We ran LAK on r2SCAN geometries on an O atom (neighbours Zn at 1.93 Å (which has 3 O), In at 2.06 Å (5 O), Zn at 2.08 Å (4 O); 2.64 Å from the defect) at an O vacancy (charge +1; the missing O was bonded to 3 In and 1 Zn; nearest metals Zn at 1.8 Å, In at 2.1 Å, In at 2.1 Å, In at 2.9 Å and In at 3.1 Å) in amorphous InZnO_x (In/Zn = 1/1) (remark: a learned potential made the glass; it may ionize in a larger cell; this form is never the stable one in HSE06) and found that its integrated s spin density within the atom's PAW sphere is 0.004 electrons and its spin-up minus spin-down p occupancy of the atom's PAW sphere is 0.072 electrons.
We ran r2SCAN meta-GGA on a Zn atom (neighbours O at 1.94, 1.99, 2.02 and 2.07 Å; H at 1.67 Å; nearest metal Ga at 2.91 Å; 1.67 Å from the defect) at interstitial H (charge 0; as H on metal; nearest metals Zn at 1.7 Å, Zn at 1.7 Å, Ga at 3.0 Å, Zn at 3.3 Å and In at 3.4 Å) in reduced-density amorphous InGaZnO4 (ρ = 5.53 g cm⁻³) (remark: a learned potential made the glass; the structure isn't a minimum in HSE06; this form is never the stable one in HSE06) and found that its integrated s spin density within the atom's PAW sphere is -0.001 electrons, its spin-up minus spin-down p occupancy of the atom's PAW sphere is 0.010 electrons and its net spin of d character in the atom's projector augmented-wave sphere is 0.078 electrons.
We ran r2SCAN meta-GGA on an H atom (neighbours Zn at 1.71 Å (which has 3 O), Ga at 1.84 Å (3 O); nearest O at 2.47 and 2.51 Å) at an O vacancy holding one H (charge 0; as H on metal; the missing O was bonded to 2 Ga and 2 Zn; nearest metals Ga at 1.9 Å, Zn at 2.1 Å, Ga at 2.1 Å, Zn at 3.2 Å and Ga at 3.2 Å) in amorphous GaZnO_x (Ga/Zn = 2/1) (remark: a learned potential made the glass; this form is never the stable one in HSE06) and found that its integrated s spin density within the atom's PAW sphere is 0.024 electrons.
We ran LAK on r2SCAN geometries on a Zn atom (neighbours O at 1.90, 2.05 and 2.07 Å; H at 1.74 Å; nearest metal Zn at 2.83 Å; 1.74 Å from the defect) at an O vacancy holding one H (charge 0; as H on metal; the missing O was bonded to 1 In, 1 Ga and 1 Zn; nearest metals Ga at 1.9 Å, In at 2.0 Å, Zn at 2.3 Å, In at 2.8 Å and Ga at 3.0 Å) in amorphous 3:2:1 indium-gallium-zinc oxide (remark: a learned potential made the glass; it may ionize in a larger cell; this form is never the stable one in HSE06) and found that its integrated s spin density within the atom's PAW sphere is 0.008 electrons, its spin-up minus spin-down p occupancy of the atom's PAW sphere is 0.008 electrons and its net spin of d character in the atom's projector augmented-wave sphere is 0.002 electrons.